{"compound": "R-3m TlBiS2(0001) on P63/mmc WS2(0001)", "method": "r2SCAN+rVV10 with HSE06 band edges", "valence band discontinuity ΔE_v (positive if higher in TlBiS₂) [eV]": 0.95}
{"compound": "film of AgInS₂(103) on ZrSe₃(001)", "method": "r2SCAN+rVV10 with HSE06 band edges", "valence band discontinuity ΔE_v (positive if higher in AgInS₂) [eV]": -0.20, "conduction band discontinuity ΔE_c (positive if higher in AgInS₂) [eV]": 0.31}